DFT results

Formula & Space group & System & Functional & Result \\
\hline
ZnBe4S5 & Imm2 & temperature: 300, bands: hse06, carriers: holes, doping: 19 & AMSET (r²SCAN's bands fitted to HSE06's, with spin-orbit coupling) & hole mobility μh at room temperature along the second-highest-mobility axis (AMSET) 69 cm2/V·s; relative contribution of polar optical phonons to hole scattering in the pure crystal at room temperature 81 %; hole POP scattering rate at room temperature (undoped crystal) 19.9 per ps; hole mobility at p = 10¹⁹ cm⁻³ and 300 K (AMSET) 38 cm2/V·s; σ (p = 10¹⁹ cm⁻³, 300 K, AMSET) 62 S/cm; S (AMSET, p = 10¹⁹ cm⁻³, T = 300 K) 309 μV/K \\
Tl2TeO3 & P3 & temperature: 300, carriers: holes, doping: 19 & r2SCAN meta-GGA & hole mobility μh at room temperature along the second-highest-mobility axis (AMSET) 13 cm2/V·s; relative contribution of polar optical phonons to hole scattering in the pure crystal at room temperature 93 %; hole POP scattering rate at room temperature (undoped crystal) 213.5 per ps; hole mobility at p = 10¹⁹ cm⁻³ and 300 K (AMSET) 23 cm2/V·s; σ (p = 10¹⁹ cm⁻³, 300 K, AMSET) 36 S/cm; maximum p-type thermoelectric figure of merit at room temperature (assumed κL) 0.11 \\
rock-salt AgI & - & temperature: 300, carriers: holes, doping: 19 & r2SCAN meta-GGA & hole mobility μh at room temperature along the second-highest-mobility axis (AMSET) 23 cm2/V·s; relative contribution of polar optical phonons to hole scattering in the pure crystal at room temperature 97 %; hole mobility at p = 10¹⁹ cm⁻³ and 300 K (AMSET) 72 cm2/V·s; σ (p = 10¹⁹ cm⁻³, 300 K, AMSET) 116 S/cm; maximum p-type thermoelectric figure of merit at room temperature (assumed κL) 0.53; hole deformation potential 3.8 eV \\
ordered AuBr0.5Cl0.5 & Pmma & temperature: 300, carriers: holes, doping: 19 & r2SCAN meta-GGA & hole mobility μh at room temperature along the second-highest-mobility axis (AMSET) 53 cm2/V·s; relative contribution of polar optical phonons to hole scattering in the pure crystal at room temperature 90 %; hole mobility at p = 10¹⁹ cm⁻³ and 300 K (AMSET) 48 cm2/V·s; σ (p = 10¹⁹ cm⁻³, 300 K, AMSET) 77 S/cm; hole deformation potential 2.1 eV; electronic dielectric constant supplied to AMSET 5.4 \\
RbAuS & Cmcm & temperature: 300, bands: hse06, carriers: holes, doping: 19 & AMSET (r²SCAN's bands fitted to HSE06's, with spin-orbit coupling) & hole mobility μh at room temperature along the second-highest-mobility axis (AMSET) 3 cm2/V·s; relative contribution of polar optical phonons to hole scattering in the pure crystal at room temperature 99 %; hole mobility at p = 10¹⁹ cm⁻³ and 300 K (AMSET) 9 cm2/V·s; σ (p = 10¹⁹ cm⁻³, 300 K, AMSET) 14 S/cm; S (AMSET, p = 10¹⁹ cm⁻³, T = 300 K) 339 μV/K \\
Mg6SbPN2 & P4/mmm & temperature: 300, carriers: holes, doping: 19 & r2SCAN meta-GGA & hole mobility μh at room temperature along the second-highest-mobility axis (AMSET) 35 cm2/V·s; relative contribution of polar optical phonons to hole scattering in the pure crystal at room temperature 99 %; hole POP scattering rate at room temperature (undoped crystal) 56.2 per ps; hole mobility at p = 10¹⁹ cm⁻³ and 300 K (AMSET) 135 cm2/V·s; σ (p = 10¹⁹ cm⁻³, 300 K, AMSET) 216 S/cm; maximum p-type thermoelectric figure of merit at room temperature (assumed κL) 0.17 \\
HoCuS2 & P3m1 & temperature: 300, carriers: holes, doping: 19 & r2SCAN meta-GGA & hole mobility μh at room temperature along the second-highest-mobility axis (AMSET) 54 cm2/V·s; relative contribution of polar optical phonons to hole scattering in the pure crystal at room temperature 96 %; hole mobility at p = 10¹⁹ cm⁻³ and 300 K (AMSET) 54 cm2/V·s; σ (p = 10¹⁹ cm⁻³, 300 K, AMSET) 86 S/cm; maximum p-type thermoelectric figure of merit at room temperature (assumed κL) 0.40; hole deformation potential 1.0 eV \\
Cs2Sn2O3 & R-3m & temperature: 300, carriers: holes, doping: 19 & r2SCAN meta-GGA & hole mobility μh at room temperature along the second-highest-mobility axis (AMSET) 47 cm2/V·s; relative contribution of polar optical phonons to hole scattering in the pure crystal at room temperature 100 %; hole POP scattering rate at room temperature (undoped crystal) 128.5 per ps; hole mobility at p = 10¹⁹ cm⁻³ and 300 K (AMSET) 90 cm2/V·s; σ (p = 10¹⁹ cm⁻³, 300 K, AMSET) 145 S/cm; maximum p-type thermoelectric figure of merit at room temperature (assumed κL) 0.09 \\